First-principles data

HgIn5 in P-6m2 | PET-OMAD-S (machine-learned potential) | E_form: 0.0 eV atom⁻¹
MnS2 in Fd-3m | rev-vdW-DF2 | E_form: -0.7 eV atom⁻¹; vs lab value: MnS2 (Pa-3): formation enthalpy = -223.9 kJ/mol (298 K)